HSE06 run on bixbyite yttria, Ge-vacancy pair (Ge_Y–V_O), charge 0, spin 1/2, on the Y site with 6 O at a mean 2.28 Å, about C1 symmetry, nucleus: Y with 5 O at 2.17 to 2.31 Å, 3.71 Å from the atom with the most spin (remark: this charge is never the stable one; the isotropic part lacks core polarization) finished: ⁸⁹Y principal hyperfine coupling constant (smallest in magnitude) = -19.5 MHz, ⁸⁹Y HFC principal value (middle in magnitude) = -19.7 MHz, largest-magnitude principal component of A(⁸⁹Y) = -27.7 MHz